| crystal | space group | theory | states at the Fermi level [per eV per atom] |
|---|---|---|---|
| Y2ScRh3 | P4/mmm | r²SCAN | 0.39 |